DFT results

transition-state theory on ωB97M-V predicts that the gas-phase reaction SrCp2 + NH3 → SrCp(NH2) + CpH (remark: not checked against measurements; the saddle lies below the separated products; the barrier from the reactants' complex may be much higher) has a log10 of the pseudo-first-order rate constant in s⁻¹ at 100 Pa of co-reactant and 200 °C of -8.8, a log10 of the pseudo-first-order rate constant in s⁻¹ at 100 Pa of co-reactant and 300 °C of -6.0 and a log10 of the pseudo-first-order rate constant in s⁻¹ at 100 Pa of co-reactant and 400 °C of -4.6.
r2SCAN meta-GGA gives a free-standing 0.96 nm diameter [100] nanowire of IrAl (Pm-3m) (16 atoms per repeat, as Al8Ir8, 300 K, current along the wire) (remark: not checked against measurements) a ballistic conductance at -0.2 eV relative to the Fermi level of 8.98 G₀, a ballistic conductance at -0.1 eV relative to the Fermi level of 8.78 G₀, a ballistic conductance at +0.1 eV relative to the Fermi level of 6.42 G₀ and a ballistic conductance at +0.2 eV relative to the Fermi level of 5.71 G₀.
r2SCAN meta-GGA predicts that Cl_{i} migration in cubic yttria (path: the lowest for long-range travel, charge -1) (remark: a rival form or path lies close; not checked against measurements) has a ΔP_min, lowest principal value of the transition-state elastic dipole tensor less the orientational average of the ground-state one (P > 0 for expansion) of -2.1 eV, a second-largest eigenvalue of the migration dipole tensor P_sad − ⟨Pgs⟩, ground state averaged over its orientations, positive sign for dilation of 0.9 eV and a highest principal value of the activation elastic dipole tensor (saddle point minus orientation-averaged ground state, positive for expansion) of 7.3 eV.
r2SCAN+rVV10 predicts that one Pd atom on free-standing monolayer 1H-MoS2 with O in place of one S of the upper face (remark: not checked against measurements; the top is a crossing of two electronic states) has an Ea for penetration of the sheet from above, from the landing site of 5.16 eV and a penetration barrier from below, relative to the landing site of 5.41 eV.
ωB97M-V/SMD//B3LYP-D4 gives the aqueous cleavage of the Si-C bond of Si(OH)3-C2H5 (a cluster model of a low-k film, as made or after a plasma) by OH⁻ (3 added explicit waters, c(etchant) = 1 mol/L, along the associative path) (remark: this method missed its lab check) a Gibbs free energy of the reactant complex relative to the separated reactants at 25 °C of -1.8 kJ mol⁻¹, a Gibbs free energy of the first transition state (Si-O bond formation) relative to the separated reactants at 25 °C of 49.7 kJ mol⁻¹, a Gibbs free energy change for forming the intermediate adduct from the separated reactants at 25 °C of 37.5 kJ mol⁻¹, a Gibbs energy of the Si–C cleavage/H-transfer transition state (TS2) at 25 °C measured from the reactants at infinite separation of 135.6 kJ mol⁻¹ and a G(product complex) − G(separated reactants) at 25 °C of -102.0 kJ mol⁻¹.
r2SCAN with a full core hole gives an O atom (neighbours In at 2.11 Å (which has 4 O), In at 2.19 Å (6 O), In at 2.27 Å (6 O), In at 2.45 Å (5 O); 2.59 Å from the defect) at an O vacancy (charge +2; the missing O was bonded to 3 In; nearest metals In at 2.3 Å, In at 2.5 Å, In at 2.6 Å, In at 2.6 Å and Ga at 3.5 Å) in amorphous oxide of In and Ga in the atomic ratio 3:1 (broadened by 1 eV, energy scale aligned to the experimental peak of ZnO) (remark: not checked against measurements; a learned potential made the glass) an O K-edge XAS peak cross-section (1st of 4 peaks) of 0.96 Mb, a X-ray absorption cross-section σ at the 2nd of 4 O K-edge peaks of 0.65 Mb, an O K-edge XANES peak cross-section (peak 3 of 4) of 0.64 Mb and a cross section at the 4th of 4 maxima in the O K-edge XANES of 0.59 Mb.
r2SCAN on r2SCAN+rVV10 geometries gives a Cl atom (in Cl3MoO; bonded to Mo, and to Cu of the surface; one of 2 alike) of the adsorbed product of the step MoOCl4 → MoOCl3* + Cl* on bare (111)-oriented copper surface (at a coverage of 1.14/nm²) (remark: may be in another magnetic state; the product may have lower forms) a ground-state partial charge on Cl from Bader analysis of -0.57 e, a Bader charge on Cl in the core-hole state, including the charge of the hole of -0.02 e and an adsorbate Bader electron gain in the core-hole state (overstates charge transfer) of 0.68.
PBEsol + transition-state theory with r2SCAN vibrations predicts that Ru2Si (Pnma) (Ru-rich by 0.2 at.%) (remark: the same calculation in r2SCAN missed its lab check on diffusion in compounds; a lower path may exist) has an Ea of Ru net-transport diffusivity (not tracer) at 300 °C, ∥ c of 3.99 eV, a log10 D_Ru (cm²/s) at 100 °C, ∥ c, net transport, not tracer of -54.0, a log10 D_Ru (cm²/s) at 300 °C, ∥ c, net transport, not tracer of -35.1 and a log10 D_Ru (cm²/s) at 400 °C, ∥ c, net transport, not tracer of -29.9.
HISS gives a S substitutional neighboring a Sn substitutional in c-silicon (spin state with total moment 1 μB for defect charge +1 and 0 μB for defect charge 0) (remark: this method missed its lab check) a (0/+1) level relative to the valence band maximum of 1.24 eV and a (0/+1) level's depth below the conduction band minimum of 0.18 eV.
r2SCAN+rVV10 predicts that a C atom (in C14H17Ru; bonded to 2 H and 2 C; one of 2 alike) of the adsorbed product of the step Ru(EtCp)2 → C14H17Ru* + H* (Ru(EtCp)2 dissociates at a C-H bond of an ethyl's CH3) on Ir(111)-(2×2) with 0.25 ML of O in fcc sites (at a coverage of 0.98/nm²) (remark: the product may have lower forms) has a min. C-H bond distance of 1.10 Å, a largest bonded C–H distance of 1.11 Å, a shortest C-C bond distance of 1.50 Å, a longest C-C bond distance of 1.53 Å and a height z (z = 0 at the top heavy atom of the adsorbate-free surface) of 1.6 Å.
B2GP-PLYP-D3(BJ)//ωB97X-D3(BJ) gives the gas-phase DI channel e⁻ + SnCl2(AsH3) → 2e⁻ + SnCl(AsH3)⁺ + Cl (remark: not checked against measurements) a thermodynamic threshold energy at 0 K of 10.32 eV.
PBE0-D3(BJ)//ωB97X-D3(BJ) gives the gas-phase oxidative addition Mo(CH2CHCH2)Cp(CO) + H2O → MoH(CH2CHCH2)Cp(OH)(CO) (remark: the same calculation in ωB97M-V missed its lab check on activation energies; part of the path wasn't followed, so the barrier may be higher) a H(TS) − H(separated reactants) at 298 K on the singlet (S = 0) surface of 18.9 kJ mol⁻¹.